Simulation summary

TiV2Cu in F-43m by GGA-PBEsol => density of states within about 0.2 eV of the Fermi level 1.110 states/eV per atom, mean Fermi velocity 2.357 10⁵ m/s, shear modulus (Hill average) 53.36 GPa, Young's modulus (Hill average) 144.9 GPa, elastic constant C11 222.0 GPa, elastic constant C12 144.4 GPa
In2NiCu in P4/mmm, on the lattice of Mg2NiCu by rMS-RPBEl => density of states within about 0.2 eV of the Fermi level 0.238 states/eV per atom, mean Fermi velocity 10.36 10⁵ m/s
CGeSi₄ in #8 by LDA => density of states within about 0.2 eV of the Fermi level 0.068 states/eV per atom
intermetallic Nb₅Sn in #65 by GGA-PBEsol => density of states within about 0.2 eV of the Fermi level 0.880 states/eV per atom, shear modulus (Hill average) 53.33 GPa, Young's modulus (Hill average) 145.2 GPa, Poisson's ratio (Hill average) 0.362, longitudinal speed of sound in a polycrystal 5.241 km/s, transverse speed of sound in a polycrystal 2.440 km/s
cadmium yttrium scandium nitride CdY₂ScN in #123 by sX-LDA => density of states within about 0.2 eV of the Fermi level 0.537 states/eV per atom
intermetallic Cu₂NiSn in #123 by BLYP => density of states within about 0.2 eV of the Fermi level 0.485 states/eV per atom, mean Fermi velocity 6.627 10⁵ m/s
Y₂SiS in #141 by r²SCAN => density of states within about 0.2 eV of the Fermi level 0.167 states/eV per atom
AlGa3N2As2 in P3m1, at 4 GPa by PBEsol+D3(BJ)+SOC => density of states within about 0.2 eV of the Fermi level 0.086 states/eV per atom
titanium zirconium nitride Ti₄ZrN₄ in #87, under biaxial strain of -4.5% in the (001) plane, other dimensions fixed by HSE => density of states within about 0.2 eV of the Fermi level 0.375 states/eV per atom, energy relative to the unstrained cell 96.07 meV/atom, mean in-plane stress, positive in tension -35.36 GPa
PtGeSi in #129 by HSE03+SOC => density of states within about 0.2 eV of the Fermi level 0.286 states/eV per atom
HfZr₃CN₃ in #221 by r2SCAN-L => density of states within about 0.2 eV of the Fermi level 0.292 states/eV per atom
intermetallic Ni₂AgCuIn₂ in #156, under biaxial strain of -3% in the (11-20) plane, other dimensions fixed by r²SCAN => density of states within about 0.2 eV of the Fermi level 0.425 states/eV per atom, energy relative to the unstrained cell 25.98 meV/atom, mean in-plane stress, positive in tension -10.22 GPa
intermetallic Rh₅Ni in #123, P = 4 GPa by HSE => density of states within about 0.2 eV of the Fermi level 0.832 states/eV per atom
ZrZn3 in P63/mmc by rMS-RPBEl => density of states within about 0.2 eV of the Fermi level 0.407 states/eV per atom
L12 TiPd₃ in #221, (001)-plane biaxial strain: +1% by GGA-PBEsol => density of states within about 0.2 eV of the Fermi level 0.568 states/eV per atom, mean Fermi velocity 2.049 10⁵ m/s, energy relative to the unstrained cell 2.429 meV/atom, mean in-plane stress, positive in tension 2.707 GPa
intermetallic Ta₃W in #63 by r2SCAN+rVV10 => density of states within about 0.2 eV of the Fermi level 0.963 states/eV per atom
intermetallic VZn₂Al in #123 by OFR2 => density of states within about 0.2 eV of the Fermi level 0.311 states/eV per atom, mean Fermi velocity 4.696 10⁵ m/s
copper cadmium arsenide CuCdAs in #186, fixed CuZnAs cell by LDA => density of states within about 0.2 eV of the Fermi level 0.073 states/eV per atom
hafnium niobium carbide HfNb₃C₄ in #65 by HSE => density of states within about 0.2 eV of the Fermi level 0.277 states/eV per atom, shear modulus (Hill average) 230.8 GPa, Young's modulus (Hill average) 554.9 GPa, Poisson's ratio (Hill average) 0.202, longitudinal speed of sound in a polycrystal 8.178 km/s, transverse speed of sound in a polycrystal 4.998 km/s
TaAgCo4 in F-43m by r²SCAN => density of states within about 0.2 eV of the Fermi level 1.017 states/eV per atom, spin polarisation near the Fermi level -61.63 %, largest spin moment on one atom 1.731 μB
BaSrPdAg in Amm2, +1% biaxial strain in the (001) plane by r2SCAN+SOC => density of states within about 0.2 eV of the Fermi level 0.503 states/eV per atom, mean Fermi velocity 4.986 10⁵ m/s, energy relative to the unstrained cell 0.963 meV/atom, mean in-plane stress, positive in tension 0.495 GPa
barium calcium niobium oxide Ba₂CaNbO₆ in #12, -4.5% uniaxial strain parallel to [100] by LDA => density of states within about 0.2 eV of the Fermi level 0.951 states/eV per atom
Ni2In2Sb in P-3m1, on the lattice of Au2In2Sb by GGA-PBEsol => density of states within about 0.2 eV of the Fermi level 0.637 states/eV per atom
cubic Laves phase TaCr₂, +2% uniaxial deformation along [111], cell otherwise fixed by MN12-SX => density of states within about 0.2 eV of the Fermi level 0.488 states/eV per atom
intermetallic TiIn₃ in #139 by r2SCAN+D3(BJ) => density of states within about 0.2 eV of the Fermi level 0.469 states/eV per atom, mean Fermi velocity 4.812 10⁵ m/s
hafnium zirconium platinum selenide HfZrPtSe₆ in #156 by LDA => density of states within about 0.2 eV of the Fermi level 0.163 states/eV per atom
AlInGa₂N₂As₂ in #6, under biaxial strain of +4.5% in the (001) plane, other dimensions fixed by PBEsol+D3(BJ) => density of states within about 0.2 eV of the Fermi level 0.029 states/eV per atom
hafnium aluminum boride Hf₃Al₂B₄ in #155, +0.8% uniaxial strain parallel to [1-100] by HISS => density of states within about 0.2 eV of the Fermi level 0.106 states/eV per atom, energy relative to the unstrained cell 0.789 meV/atom, uniaxial stress, positive in tension 2.655 GPa
lutetium aluminum silicide LuAl₂Si₂ in #164, (0001)-plane biaxial strain: +0.8% by LDA => density of states within about 0.2 eV of the Fermi level 0.299 states/eV per atom
tungsten niobium carbide W₄NbC₅ in #38 by WC => density of states within about 0.2 eV of the Fermi level 0.343 states/eV per atom
intermetallic Zn₂AuCu in #123 by OFR2 => density of states within about 0.2 eV of the Fermi level 0.246 states/eV per atom, mean Fermi velocity 12.17 10⁵ m/s
NiCu4Al5 in P4/mmm by GGA-PBEsol => density of states within about 0.2 eV of the Fermi level 0.230 states/eV per atom